* interstitial H near the interface of SiO2 on Si0.5Ge0.5(001) strained to Si, 0.9 Å into the amorphous SiO2 from interface 2, bonded to 1 O at charge +1, bonded to 1 Si at charge -1: TASK (remark: one site in one model; one charge is only metastable; its rebonding leaves an atom further out short of a bond; the same calculation in HSE06 missed its lab check) defect transition level (+1/0) above E_V of Si0.5Ge0.5 -0.23 eV